[PBEsol] Ti transport along the Σ11 (113)/[1-10] symmetric tilt grain boundary in face-centred cubic Rh (remark: the same calculation in r2SCAN missed its lab check): energy change on segregation from the lowest-energy site in bulk Rh (negative if energetically favourable) = -0.06 eV